Compound & Symmetry & System & Theory & Remark & Result \\
\hline
CuAlTe2 & I-42d & (110) surface & HSE06, as a correction to r2SCAN+rVV10 & - & ionisation energy by HSE06 5.42 eV; electron affinity by HSE06 at the most stable face 3.16 eV \\
ThCuRbTe3 & Cmcm & (0 1 0) slab, against: InP & HSE06, as a correction to r2SCAN+rVV10 & - & ionisation energy by HSE06 3.43 eV; electron affinity by HSE06 1.75 eV \\
CuCsO & Cmcm & (1 0 0) slab, atoms: as cut & HSE06, as a correction to r2SCAN & - & ionisation energy by HSE06 3.51 eV; electron affinity by HSE06 1.11 eV \\
W2AgSbO8 & C2/m & (0 1 0) slab & HSE06, with the vacuum from r2SCAN+rVV10 & - & ionisation energy by HSE06 6.46 eV; electron affinity by HSE06 at the most stable face 3.20 eV \\
LaAsO4 & I41/a & (001) surface & HSE06, as a correction to r2SCAN+rVV10 & - & ionisation energy by HSE06 8.25 eV; electron affinity by HSE06 1.93 eV \\
Ruddlesden–Popper Mn2Ca3O7 & Cmc21 & (0 1 0) slab, atoms: as cut, against: InP & HSE06, as a correction to r2SCAN & - & ionisation energy by HSE06 7.60 eV; electron affinity by HSE06 4.92 eV \\
Cd3MgSe4 & P-43m & (1 1 0) slab & HSE06, as a correction to r2SCAN+rVV10 & - & ionisation energy by HSE06 6.47 eV; electron affinity by HSE06 at the most stable face 4.35 eV \\
GaCdCuS3 & P-4 & (1 1 0) slab, against: water & HSE06, as a correction to r2SCAN+rVV10 & - & ionisation energy by HSE06 6.03 eV; electron affinity by HSE06 4.16 eV \\
Rb2V3O8 & P4bm & (100) surface & HSE06, as a correction to r2SCAN+rVV10 & a learned potential puts a cut that couldn't be used 0.17 J/m² lower & ionisation energy by HSE06 6.11 eV; electron affinity by HSE06 at the most stable face 3.19 eV \\
HgMgSe2 & Pmn21 & (0 1 0) slab & HSE06, as a correction to r2SCAN+rVV10 & - & ionisation energy by HSE06 6.24 eV; electron affinity by HSE06 at the most stable face 4.92 eV \\
CrPrO3 & Pnma & (1 0 0) slab & HSE06, as a correction to r2SCAN+rVV10 & 4f levels left out & ionisation energy by HSE06 6.44 eV; electron affinity by HSE06 2.03 eV \\
zircon (ZrSiO4) & - & (1 0 0) slab & HSE06, as a correction to r2SCAN+rVV10 & - & ionisation energy by HSE06 8.99 eV; electron affinity by HSE06 2.50 eV \\